Within LDA, Cu3VS2Te2 in Cmm2 (remark: doubtful) is found to have an electron effective mass m* of 1.31 mₑ.
RbInPH in #186 was studied in r2SCAN+D3(BJ), where its electron effective mass m* equals 0.14 mₑ.
Within rVV10, PbSc₂S₄ in #166 is found to have an electron effective mass m* of 1.89 mₑ.
Ag₂ZnSiS₃Se in #8 was studied in HLE16, where its electron effective mass m* equals 0.30 mₑ.
Within r2SCAN+D3(BJ), niobium oxydiiodide (NbOI₂) in #12 (remark: doubtful) is found to have an electron effective mass m* of 0.54 mₑ.
Within r2SCAN+rVV10, SrAuH₃ in #160 is found to have an electron effective mass m* of 0.30 mₑ.
Mg₂CuGaSe₄ in #121 was studied in GGA-PBEsol, where its electron effective mass m* equals 0.12 mₑ.
CsNaIn₂O₂ in #8 was studied in HSE06, where its electron effective mass m* equals 0.46 mₑ.
Within TASK, InSbS₃ in #36 is found to have an electron effective mass m* of 0.46 mₑ.
Within OFR2, Ca₂Zn₃O₅ in #160 is found to have an electron effective mass m* of 0.24 mₑ.
Within HSE06, BeCu2Br4 in I-42m is found to have an electron effective mass m* of 0.29 mₑ.
Within r2SCAN+rVV10, K2ScSbTe4 in P2/m is found to have an electron effective mass m* of 0.23 mₑ.
Within r²SCAN, AuNbF₆ in #225 is found to have an electron effective mass m* of 0.85 mₑ.
Na₂AgAsS₄ in #82 was studied in GGA-PBEsol, where its electron effective mass m* equals 0.33 mₑ.
KY₂NbO₆ in #12 was studied in MGGAC (remark: doubtful), where its electron effective mass m* equals 3.69 mₑ.
Within LMBJ, Rb₂HgTe in #225 (remark: doubtful) is found to have an electron effective mass m* of 0.45 mₑ.